First-principles data

| Compound | Space group | Case | Functional | Remark | Result |
|---|---|---|---|---|---|
| 4H-SiC | - | phosphorus–nitrogen defect pair (PC–NC), 4H polytype, charge +1, spin 1/2, on the hexagonal site of C and the hexagonal site of C, about C1 symmetry, nucleus: C with 4 Si at 1.85 to 1.89 Å, 1.85 Å from the atom with the most spin | r²SCAN on HSE06 geometries | sensitive to the k-mesh | spin density integrated over the atom's Voronoi cell 0.039 electrons |
| pair of neutral K and Ru atoms in vacuum | - | lowest electronic state found, head-on collision, by centre-of-mass energy | scalar-relativistic LDA | not checked against measurements | r_min(E = 1000 eV) 0.569 angstrom; r_min(E = 3000 eV) 0.3899 angstrom |
| CsCl-type YAu | - | r2SCAN structure | LAK + Boltzmann transport with a constant mean free path | the same calculation in r2SCAN missed its lab check | Hall carrier concentration n_H at 295 K (from the magnitude of the mean R_H) 12.4 ×10²² cm⁻³; Hall mobility at 295 K normalized to a 1 nm mean free path 0.420 cm²/Vs |
| ZnTe | F-43m | interstitial He atom at a coherent twin interface on the (111) plane, a rotation twin, charge 0 | PBEsol on r²SCAN geometries | not checked against measurements | segregation energy for the most stable site in the planar fault, with negative values meaning binding -0.100 eV |
| 2-atom ruthenium cluster on oxygen-covered Mo(110) (1/2 monolayer, three-fold hollows, 2×1) | - | lowest form found, including any reaction with the surface | r²SCAN+rVV10 | may include a change of the surface itself; it reacts with the surface, and a lower structure may well be missing | shortest intracluster Ru–Ru distance 2.87 angstrom; distance to the nearest surface Mo atom 2.32 angstrom; Σq_Bader over the cluster atoms -0.77 e; Hirshfeld-partitioned net spin moment on the supported cluster 0.0 μ_B; adhesion energy of the cluster to the support, without cluster relaxation energy (positive = attractive) 9.11 eV |
| one NH3 molecule on free-standing monolayer h-BN with a triangular nine-atom hole (six B and three N) whose 9 rim atoms each carry one H | - | - | HSE06-D3(BJ) on r²SCAN+rVV10 geometries | r2SCAN+rVV10 missed its lab check on the few such cases measured; partly strain, at r2SCAN+rVV10's lattice constant; only a gas that has settled in a well meets a barrier | transition-state energy E_TS for crossing the membrane, relative to the free gas -0.184 eV |
| gaseous RhH(MeCp)(OH) | - | - | ωB97X-D3(BJ) | - | molecular dipole moment 3.79 D |
| SiOCN glass (H atomic fraction 11%, model stoichiometry Si40O40N18C10H14) | - | reaction Si-N + H2O → Si-OH + H-N of one molecule with one Si-N bond, at one 1.68 Å bond picked for a low transition state, with the attacked Si bonded to 3 O and 1 N, and the leaving N to 1 H and 2 Si at angles of 118° and 125° to the bond | PBE0-D3(BJ) on r²SCAN+rVV10 geometries | the glass is a bond-switching model; the attacked bond doesn't fully break | theoretical E_g (Γ point, TS) 6.47 eV; theoretical product-state energy gap of the cell at the Gamma point 6.50 eV |
| lone Co adatom on 1.5% biaxially compressed Cu(111) | - | - | RPBE | not checked against measurements | E_a for hopping along the fast-diffusion direction 0.036 eV |
| Y2AlGe3 | Pnma | axes b < a < c | r2SCAN | - | lattice constant a 6.803 angstrom; b lattice parameter 4.208 angstrom; c lattice constant 17.702 angstrom |
| interstitial H in amorphous In-Ga-Zn-O with an In:Ga:Zn atomic ratio of 3:1:1 | - | 168-atom sample no. 3, Fermi level at the conduction band minimum, against ½H2 | HSE06 | a learned potential made the glass; not checked against measurements; includes a lasting rearrangement of the glass | energy of formation at the most favourable site as a hydroxyl group with two neighbouring trapped electrons (charge -1) 0.16 eV |
| InGaZnO4 glass | - | reaction In-O + H2O → In-OH + H-O of one molecule with one In-O bond, at one 2.1 Å bond picked for a low product, with the attacked In bonded to 5 O, and the leaving O to 2 In and 2 Zn at angles of 101°, 119° and 128° to the bond | PBE0-D3(BJ) on r²SCAN+rVV10 geometries | a learned potential made the glass | theoretical gamma-point energy gap of the simulation cell before exposure to the molecule 3.34 eV |